First-principles data

rhombohedral indium gallium zinc oxide (ZnInGaO₄) (R3m, #160), lithium-on-indium substitution, orientationally averaged, ordered configuration, -2 charge state, without scattering by free carriers; r2SCAN + T-matrix and Boltzmann transport (remark: this method missed its lab check on dopants that give free carriers; the defect's scattering is probably a little low; the real, disordered material conducts heat much less well; rough, as an atom is too loosely held to be harmonic); defect concentration nd that lowers κL by 10% at room temperature 3.6e+19 per cm³; defect concentration nd that lowers κL by 50% at room temperature 5.6e+20 per cm³